At the DFT-r2SCAN level, W_{Ni} in NiSi2 (space group Fm-3m) (element-rich limits at μi = μi(pure element) or where a vacancy formation energy reaches zero, other compounds neglected) (remark: not checked against measurements) shows a dissolution energy of W from bulk W (Ni-rich) of 1.38 eV and a dissolution energy of W from bulk W (Si-rich) of 1.05 eV.

According to DFT-r2SCAN, near-interface N_O plus H in an a-SiO2/a-InGaZnO4 stack (1.3 Å from interface 1 on the amorphous SiO2 side) (remark: one site in one model; this method missed its lab check) has a N-H bond length, charge state 0 of 1.019 Å, a harmonic-approximation N-H stretch wavenumber ν̃ at q = 0 of 3469 1/cm, an anharmonic N–H stretching frequency, charge state 0 of 3327 1/cm, a harmonic N–²H stretching frequency, charge state 0 of 2535 1/cm and a ν_anh(N-D), charge 0 of 2458 1/cm.

At the DFT-r2SCAN level, AlN in the flat-layer P6_3/mmc-type hexagonal structure (planarity imposed), 8.33% of cation sites occupied by Y (wz (0001) in-plane lattice, ε∥ = +2%, 1 SQS, Al44Y4N48) (remark: not checked against measurements) shows a lattice parameter a of 3.234 Å and a lattice parameter c of 4.420 Å.

At the binary-encounter-Bethe (BEB) theory on Hartree-Fock orbitals with an ωB97M-V threshold level, gaseous BMe2(CH2Ph) (name: (benzyl)dimethylborane) (remark: not checked against measurements) shows a k_ion (Maxwellian electrons, kBT = 2 eV) of 7.1e-16 m³/s, a k_ion (Maxwellian electrons, kBT = 3 eV) of 5e-15 m³/s, a k_ion (Maxwellian electrons, kBT = 5 eV) of 3e-14 m³/s and a k_ion (Maxwellian electrons, kBT = 10 eV) of 1.6e-13 m³/s.

At the r2SCAN molecular dynamics level, one impact of a neutral 50 eV Ar atom on restructured model of amorphous Si3N4 containing NH2 and NH (polar angle 75° from the surface normal, flight line 0.93 Å from H 0.8 Å down from the top and 1.55 Å from N 1.4 Å down from the top, slab temperature 0 K) (remark: one trajectory, not a mean; a learned potential made the glass) shows a maximum depth d_max of Ar below the topmost host atom (negative above it) of -0.14 Å, a smallest projectile–H internuclear distance during the collision of 1.54 Å, a smallest projectile–N internuclear distance during the collision of 1.87 Å, a smallest projectile–Si internuclear distance during the collision of 2.86 Å, a highest recoil energy among the slab's silicon atoms of 1.62 eV and a highest recoil energy among the slab's nitrogen atoms of 1.91 eV.

According to r2SCAN on r2SCAN+rVV10 geometries, an N atom (in C9H24N3Zr; bonded to 2 C and Zr; accepting an H bond from O; one of 3 alike) of the adsorbed product of the step O-H* + Zr(NEtMe)4 → O-Zr(NEtMe)3* + HNEtMe on hydroxyl-covered hexagonal La2O3(0001) bearing 10.0 OH groups per square nanometer (surface concentration Γ = 0.83 nm⁻²) (remark: one of several forms of this termination; the surface is metastable, as it has a lower form; the product may have lower forms) has an initial-state Bader charge of N (no core hole) of -1.30 e and a max–min spread in initial-state N 1s chemical shifts among like atoms of 0.16 eV.

At the DFT-r2SCAN level, a Ga atom (bonded to 4 O; 3.48 Å from the defect) at interstitial H (charge -1; as a hydroxyl; nearest metals Ga at 2.4 Å, Ga at 2.4 Å, Ga at 2.7 Å, Zn at 2.8 Å and Ga at 3.1 Å) in amorphous Ga-Zn oxide (Ga:Zn = 2:1) (remark: not checked against measurements; a learned potential made the glass; metals trap two of the electrons; includes a lasting rearrangement of the glass; without the cell's charged background, about 0.2 eV higher per unit of positive charge; with the core hole its sign may differ) shows a Ga 1s binding energy shift without final-state effects, relative to the Ga average in the defect-free film of 0.10 eV and a ΔEB(Ga 1s, initial state) with respect to the same site in the defect-free cell of 0.15 eV.

According to r2SCAN ΔSCF on HSE06 geometries, an N atom (bonded to 1 N at 1.61 Å and 2 Si at 1.69 to 1.78 Å; 0.0 Å from the defect's centre; 3.6 Å into the amorphous Si3N4 from the interface at the Ga face (0001) of GaN) at an N dangling bond (backed by two Si) (charge +1; 3.6 Å into the amorphous Si3N4 from the interface at the Ga face (0001) of GaN) in a stack of Si3N4 on polar GaN surfaces (remark: atoms' shifts narrowly missed their lab check; one small model of the interface; includes this model's interface dipole) has an EB(N 1s) − ⟨EB⟩(N 1s inside defect-free GaN) of 1.47 eV.

According to transition-state theory on r2SCAN+rVV10, an individual Pb atom on the (111) surface of Pt (remark: this method missed its lab check on barriers; the program warned about an electronic state; only a scale, as the barrier is under 3 kT) has a rate constant k_hop(400 °C) per path, easiest direction of 1e+11 s⁻¹.

According to DFT-HSE06, Ga_{Si}–Ga_{Si} in quartz (SiO2) (space group P3_221) (charge -1, spin 1/2, about C1 symmetry, nucleus: Si with 4 O at 1.59 to 1.62 Å, 3.99 Å from the atom with the most spin) has a local spin population from Voronoi analysis of 0.000 electrons.

At the B3LYP-D4/C-PCM level, the third transition state in the aqueous cleavage of the Al-O bond of Al(OH)2(H2O)-OSi(OH)3 (a cluster model of a silicate of Al) by HF with H3O⁺ (3 further explicit waters, etchant at 1 mol/L, its parts already together, a path on which the metal first binds the new group; at this point: Al-O breaks) shows an unsigned wavenumber of the imaginary mode of 74 1/cm.

According to HSE06 ΔSCF, an O atom (bonded to 4 Al at 1.89 to 2.03 Å; 2.3 Å from the defect's centre; 3.1 Å into the amorphous Al2O3 from the interface at the N face (000-1) of Al0.25Ga0.75N) at an O vacancy (charge +2; 1.7 Å into the amorphous Al2O3 from the interface at the N face (000-1) of Al0.25Ga0.75N) in a stack of Al2O3 on Al0.25Ga0.75N(0001) (remark: atoms' shifts narrowly missed their lab check; one small model of the interface; the glass has partly ordered; includes a wider rearrangement of the stack) has an O 1s chemical shift relative to the same atom in the absence of the defect of 1.85 eV.